{"compound": "Mo₄S₃Se₄Te", "space_group": "P3m1", "system": "neutral vacancy on the Mo sublattice (site 2 of 4), 48 atoms per supercell", "method": "optB88-vdW", "remark": "doubtful: the moment doesn't fit the electron count, so bands are partly filled on this k-mesh", "net spin magnetization integrated over the cell [Bohr magnetons]": 0.521, "maximum spin magnetic moment on a single atom [Bohr magnetons]": 0.085}
{"compound": "GaAl5N6", "space_group": "Cm", "system": "C substituting for N (site 1 of 6), 5.56% C", "method": "DFT-PBE", "net spin magnetization integrated over the cell [Bohr magnetons]": 1, "maximum spin magnetic moment on a single atom [Bohr magnetons]": 0.280}
{"compound": "CdMgBr₂I₂", "space_group": "Pmm2", "system": "Se atom occupying an I lattice site (next to 2 Cd), sublattice concentration 1/8", "method": "PBE+D3(BJ)", "net spin magnetization integrated over the cell [Bohr magnetons]": 1.002, "maximum spin magnetic moment on a single atom [Bohr magnetons]": 0.485}
{"compound": "Rb₃Cr₂Cl₉", "space_group": "P6₃/mmc", "system": "Se atom occupying a Cl lattice site (4-fold site), sublattice concentration 1/18", "method": "DFT (LDA)", "remark": "doubtful", "net spin magnetization integrated over the cell [Bohr magnetons]": 11, "maximum spin magnetic moment on a single atom [Bohr magnetons]": 3.005}
{"compound": "CaPbTi2O6", "space_group": "Pmm2", "system": "neutral O vacancy (site 1 of 4), 30-atom cell", "method": "DFT-PBEsol", "remark": "doubtful", "net spin magnetization integrated over the cell [Bohr magnetons]": 0.256, "maximum spin magnetic moment on a single atom [Bohr magnetons]": 0.050}
{"compound": "thortveitite-type Y₂Si₂O₇", "system": "Ti atom occupying an Y lattice site, sublattice concentration 1/8", "method": "DFT-PBE", "net spin magnetization integrated over the cell [Bohr magnetons]": 1, "maximum spin magnetic moment on a single atom [Bohr magnetons]": 0.717}
{"compound": "Na₂TiMoO₆", "space_group": "R3", "system": "Bi atom occupying a Ti lattice site, sublattice concentration 1/4", "method": "DFT-PBEsol", "remark": "doubtful", "net spin magnetization integrated over the cell [Bohr magnetons]": 0.409, "maximum spin magnetic moment on a single atom [Bohr magnetons]": 0.040}
{"compound": "GaAlAs₂", "space_group": "P3m1", "system": "neutral vacancy on the As sublattice (site 5 of 6), 36 atoms per supercell", "method": "DFT-PBE", "remark": "doubtful", "net spin magnetization integrated over the cell [Bohr magnetons]": 0.500, "maximum spin magnetic moment on a single atom [Bohr magnetons]": 0.044}
{"compound": "LuIn2GaO6", "space_group": "R3", "system": "neutral Ga vacancy, 40-atom cell", "method": "DFT-PBE", "net spin magnetization integrated over the cell [Bohr magnetons]": 3, "maximum spin magnetic moment on a single atom [Bohr magnetons]": 0.347}
{"compound": "MoSBr", "space_group": "F-43m", "system": "neutral Br vacancy, 24-atom cell", "method": "DFT (LDA)", "remark": "doubtful", "net spin magnetization integrated over the cell [Bohr magnetons]": 0.444, "maximum spin magnetic moment on a single atom [Bohr magnetons]": 0.176}
{"compound": "B₆P₅N", "space_group": "Cm", "system": "Hg atom occupying a B lattice site (site 4 of 4), sublattice concentration 1/24", "method": "DFT (r2SCAN)", "net spin magnetization integrated over the cell [Bohr magnetons]": 0.924, "maximum spin magnetic moment on a single atom [Bohr magnetons]": 0.173}
{"compound": "Mg4AlNbO8", "space_group": "I-4", "system": "neutral Mg vacancy, 28-atom cell", "method": "SCAN", "net spin magnetization integrated over the cell [Bohr magnetons]": 2, "maximum spin magnetic moment on a single atom [Bohr magnetons]": 0.678}
{"compound": "MgCr2O4", "space_group": "Fd-3m", "system": "Mn substituting for Cr, 25% Mn", "method": "DFT (r2SCAN)", "remark": "not the ground state", "net spin magnetization integrated over the cell [Bohr magnetons]": 13, "maximum spin magnetic moment on a single atom [Bohr magnetons]": 3.757}
{"compound": "SrHBr", "space_group": "P4/nmm", "system": "neutral Br self-interstitial, 24 atoms per supercell", "method": "TASK", "remark": "doubtful: a label or description may not fit the structure that was computed", "net spin magnetization integrated over the cell [Bohr magnetons]": 1, "maximum spin magnetic moment on a single atom [Bohr magnetons]": 0.063}
{"compound": "WMoSe4", "space_group": "P-6m2", "system": "neutral Li interstitial, 24-atom cell", "method": "HSEsol", "remark": "doubtful", "net spin magnetization integrated over the cell [Bohr magnetons]": 1}
{"compound": "Cs₆CdZnBr₁₀", "space_group": "I4̄2m", "system": "neutral vacancy on the Br sublattice (next to 8 Br and 6 Cs), 36 atoms per supercell", "method": "PBE+D3(BJ)", "remark": "doubtful", "net spin magnetization integrated over the cell [Bohr magnetons]": 0.500, "maximum spin magnetic moment on a single atom [Bohr magnetons]": 0.114}